crystal	case	functional	remark	energy of the crystal that it was cut from relative to the bulk monoclinic (P21/c) phase [meV per cation]
isolated slab with 8 metal-atom layers built from bulk P42/nmc HfO2 in the (112) orientation	indexed on a 3.6 × 3.6 × 5.2 Å cell, with 5 H2O taken up on each face per 36 Å² cell	r2SCAN+rVV10	not checked against measurements	127.8